Simulation summary

Compound & Space group & Functional & Electron effective mass [m_e] \\
\hline
Na2LiAu3C6 & R32 & LDA & 0.25 \\